First-principles data

Within PBE0@PBE, the (11$\bar{2}$0) facet of Mg$_2$CdZnO$_4$ in P3m1 (6.6 Å film) is found to have a calculated bandgap energy of 4.05 eV.

V substituting for Mo in C15 ZrMo2 in Fd-3m (1 in 16) was studied in r²SCAN, where its N(E) within ~0.4 eV of E$_F$ equals 0.596 states/eV per atom.

Within PBEsol, a (0001)-oriented film of Co (about 12 Å thick, with Pd for the outermost Co) is found to have a calculated bandgap energy of 0.00 eV.

PtPdSi2 in Pm was studied in PBEsol, where its average distance between Pd and its 10 nearest neighbours equals 2.658 Å.